Within r²SCAN ΔSCF on r²SCAN+rVV10 geometries, a surface Hf atom (bonded to 5 O, and to C of the adsorbate; 0.8 Å below the adsorbate-free surface's top heavy atom) beside intact adsorbed SiMe4 on bare, unpassivated (001) surface of the monoclinic polymorph of HfO$_2$ (at a coverage of 0.95/nm²) (remark: its lab check passed, but had no case like this; the surface is metastable, as it has a lower form; its calibration, in a metal, may not carry over; less sure for a transition metal in a compound) is found to have a Hf 4f7/2 core-level binding energy (CLBE, from the surface's pre-adsorption vacuum level, aligned to one measured peak) of 22.23 eV.